hexagonal BN, nitrogen antisite on the boron site (N_B), at the measured lattice, charge +1, spin 1/2, about D3h symmetry, nucleus: B with 3 N at 1.44 to 1.46 Å, 5.0 Å from the atom with the most spin, mean of 6 alike
functional: r2SCAN on HSE06 geometries
remark: in a test radical the isotropic part was over 25% off the all-electron value
isotropic ¹¹B hyperfine coupling a: -0.46 MHz
axial ¹¹B hyperfine coupling b (A∥ = a + 2b): 0.17 MHz